DFT results

| compound | system | method | remark | binding energy Eb of the silicon 2p3/2 level with respect to the vacuum level of the surface without adsorbates (calibrated to one measured line) [eV] | XPS chemical shift of Si 2p3/2 from the substrate component [eV] | Si 2p3/2 XPS shift due to initial-state effects, measured from the substrate's own peak [eV] | core-hole screening contribution to the Si 2p3/2 BE shift relative to the substrate signal [eV] |
|---|---|---|---|---|---|---|---|
| H–Si(100)(2×1) with one Si–H bond per dimer atom | Si atom (bonded to 3 H) of intact adsorbed SiH2, coverage 0.85 per nm² | r2SCAN ΔSCF on r2SCAN+rVV10 geometries | its lab check passed, but had no case like this; at best metastable, as a reacted form is lower | 104.21 | 0.36 | -0.47 | 0.83 |